Simulation summary

gaseous Ni(O)H⁺, triplet, rearranged, cation of: hydridooxonickel by r2SCAN-D4//ωB97X-D3(BJ) (remark: the singlet is spin-contaminated, so the true gap is probably about twice this) -> singlet–triplet electronic energy gap (E_S − E_T) 0.46 eV